1. Gd2S3 in Pnma, (001) surface, 15.1 Å film: GGA-PBEsol largest on-site spin moment 6.931 μ_B
2. MnTiF₆ in R-3: r²SCAN largest on-site spin moment 4.392 μ_B
3. MnPtCuAl in F-43m, (110) surface, 4.2 Å film: vdW-DF-cx largest on-site spin moment 4.021 μ_B
4. Ni₂Mo₃O₈ in P6₃mc, point defect Nb_{Mo}, sublattice concentration 1/6: HSE largest on-site spin moment 1.745 μ_B
5. VNbO₄ in C2/m, (110) surface, 3.7 Å thick film: r²SCAN largest on-site spin moment 1.533 μ_B
6. monoclinic SmNbO₄, (010) surface, 5.5 Å thick film: GGA-PBEsol largest on-site spin moment 4.923 μ_B
7. CsInVCl₆ in P312, (11-20) surface, 9.8 Å thick film: GGA-PBEsol (remark: not the ground state; doubtful: the cells may differ in a second way, such as a distortion that only some of them made, so their differences needn't come from the stated change) largest on-site spin moment 2.142 μ_B
8. ScVCr₂O₆ in R3: BEEF-vdW largest on-site spin moment 2.705 μ_B